{"formula": "RuPd₃Si₃Ge", "sg": "Pm, no. 6", "xc": "revTPSS", "remark": "doubtful: it includes the strain energy of another functional's geometry", "formation energy [eV per atom]": -0.58}
{"formula": "Zr₃B₄", "sg": "Immm, no. 71", "xc": "SevenNet-0 (machine-learned potential)", "volume [Å³ per atom]": 12.3}
{"formula": "Ta₄W", "sg": "I4/m, no. 87", "xc": "EAM (force field)", "volume [Å³ per atom]": 17.5}
{"formula": "CuGeO₃ (copper germanate)", "sg": "P2₁/c, no. 14", "case": "(010) surface plane, 6.8 Å slab", "xc": "PBEsol", "largest spin moment on one atom [μB]": 0.575}
{"formula": "K₂PuCl₆", "sg": "C2/m, no. 12", "case": "S_Cl center (2-fold site), substituted fraction x = 1/24", "xc": "PBEsol", "lattice constant a [Å]": 12.48, "lattice constant b [Å]": 7.161, "lattice constant c [Å]": 7.365, "mean distance from the doped site to its nearest neighbour [Å]": 2.389, "change in volume per atom [%]": -0.797}
{"formula": "Sn₂Ge₃S₂Se₃(010) surface", "sg": "Cm, no. 8", "case": "4.0 Å slab", "xc": "HSEsol", "electron affinity [eV]": 3.69}
{"formula": "MnCo₃B₂", "sg": "Fmm2, no. 42", "xc": "PBEsol+DMFT", "largest lasting moment of a d shell in the paramagnet [μB]": 1.962, "largest instantaneous moment of a d shell [μB]": 2.620}
{"formula": "RbKAuSb", "sg": "Ama2", "case": "neutral K vacancy, 32-atom cell", "xc": "PBEsol", "remark": "doubtful", "net spin moment of the cell [μB]": 0.246, "largest spin moment on one atom [μB]": 0.033}
{"formula": "Hf₅MnFe₄", "sg": "P4/mmm, no. 123", "xc": "r2SCAN+rVV10", "remark": "doubtful", "largest spin moment on one atom [μB]": 0.967}
{"formula": "YBiV2O8", "sg": "I-4m2", "case": "(100) surface, 3.6 Å film", "xc": "LDA", "ionization energy [eV]": 7.35}
{"formula": "K₂Mn₃S₄", "sg": "P2/c, no. 13", "case": "neutral V_K center (site 2 of 2), 36-atom host supercell", "xc": "HISS", "remark": "not the ground state", "theoretical widest gap near the Fermi level [eV]": 2.810, "net spin moment of the cell [μB]": 59, "largest spin moment on one atom [μB]": 4.489}
{"formula": "InAl₂As₂Sb(100) surface", "sg": "I4̄m2, no. 119", "case": "6.3 Å slab", "xc": "SevenNet-l3i5 (machine-learned potential)", "surface energy [J/m²]": 0.52}
{"formula": "TiZn3", "sg": "P63/mmc", "case": "(0001) surface, 6.4 Å film", "xc": "LDA", "density of states within about 0.2 eV of the Fermi level [states/eV per atom]": 0.986}
{"formula": "CaBiS₂Cl", "sg": "C2/m, no. 12", "case": "Sb_Bi center, substituted fraction x = 1/6", "xc": "r²SCAN", "substitution energy [eV]": 0.32}
{"formula": "Ca₂CuF₈", "sg": "C2/m, no. 12", "xc": "SevenNet-0+D3(BJ) (machine-learned potential)", "lowest optical phonon at the zone centre (negative if imaginary) [cm⁻¹]": -34.18}
{"formula": "Zr3RuRh2", "sg": "P-3m1", "case": "(10-10) surface, 4.0 Å film", "xc": "LDA", "remark": "doubtful: it includes the strain energy of another functional's geometry", "surface energy [J/m²]": 2.15}
{"formula": "Y₄P₃Se", "sg": "I4/mmm, no. 139", "xc": "HSE06", "density of states within about 0.4 eV of the Fermi level [states/eV per atom]": 0.198}
{"formula": "Ta₃NbCr₈", "sg": "P4̄m2, no. 115", "xc": "PET-OMat-S (machine-learned potential)", "shear modulus (Hill average) [GPa]": 70.89, "Young's modulus (Hill average) [GPa]": 193.2, "highest zone-centre vibration of the computed cell [cm⁻¹]": 400.8, "energy of mixing from TaCr2 and NbCr2 in the Fd-3m structure [meV/atom]": -0.858, "Poisson's ratio (Hill average)": 0.363, "longitudinal speed of sound in a polycrystal [km/s]": 5.602}
{"formula": "Nb₆RhNi", "sg": "Pm3̄, no. 200", "xc": "PBEsol", "density of states within about 0.4 eV of the Fermi level [states/eV per atom]": 0.971}
{"formula": "CaGa₄O₇", "sg": "C2/c, no. 15", "case": "Pb_Ga center (site 2 of 2), substituted fraction x = 1/8", "xc": "LDA", "remark": "doubtful: it includes the strain energy of another functional's geometry", "substitution energy [eV]": 3.73}
{"formula": "RuCo3Si8", "sg": "Fmmm", "case": "Au substituting for Co (site 2 of 2), 1 in 6", "xc": "HSE06", "density of states within about 0.4 eV of the Fermi level [states/eV per atom]": 0.239}
{"formula": "Nb₆WRh", "sg": "I4/mmm, no. 139", "case": "neutral V_W center, 32-atom host supercell", "xc": "BEEF-vdW", "density of states within about 0.4 eV of the Fermi level [states/eV per atom]": 0.914}
{"formula": "CsNa₂Ag₃P₂", "sg": "C2/m, no. 12", "xc": "r2SCANh", "theoretical band gap [eV]": 1.27}
{"formula": "Fe₂Co₃Pt₄(001) surface", "sg": "C2/m, no. 12", "case": "22.5 Å slab", "xc": "LDA", "magnetic moment [μB per atom]": 1.37}